## amorphous In-Zn oxide (In:Zn = 2:1), O atom (neighbours In at 2.21 Å (which has 4 O), Zn at 2.22 Å (5 O), In at 2.33 Å (6 O), In at 2.33 Å (5 O); 2.26 Å from the defect) at an O vacancy with one H 3.1 Å away (charge 0; as H on metal; the missing O was bonded to 3 In and 1 Zn; the metals nearest to the vacant site are In at 1.8 Å, In at 2.2 Å, In at 2.2 Å, In at 3.4 Å and In at 3.5 Å)
DFT (r2SCAN) results
remark: not checked against measurements; a learned potential made the glass; the structure isn't a minimum in HSE06; this form is never the stable one in HSE06
one-third of the trace of the ¹⁷O hyperfine tensor: -53.8 MHz
smallest-magnitude ¹⁷O A-tensor principal component: -40.5 MHz
principal ¹⁷O hyperfine coupling constant of intermediate magnitude: -41.1 MHz
¹⁷O hyperfine principal value (largest in magnitude): -79.8 MHz